Simulation summary

| Formula | Symmetry | System | Method | Result |
|---|---|---|---|---|
| HfSn | P2_13, cubic | (001) slab, 8.4 Å thin film | GGA-PBEsol | surface formation energy 1.3 J m-2 |
| Ni2Cu | P-3m1, trigonal | neutral Vac_Cu center, 27 atoms/cell | GGA-PBE | mean outward displacement of first-shell atoms from the defect site -0.025 Å; largest atomic shift in the host crystal 0.042 Å |